First-principles data

At the r2SCAN level, wurtzite InN [P63mc] (+3% shear strain between [1-100] and [0001]) shows a lowest optical-branch frequency at the BZ center (negative for an imaginary mode) of 86.93 cm⁻¹.
According to EV93, KVCl6 [F-43m] (remark: doubtful) has an average electronic part of the relative permittivity of 3.471 and a long-wavelength index of refraction (isotropic average) of 1.863.